r²SCAN predicts that SrMgPF (R-3m) has an average volume per atom of 20.7 Å^3/atom. r²SCAN predicts that Ba1 Ge2 O4 (Pnma, No. 62) has an average volume per atom of 17.4 Å^3/atom.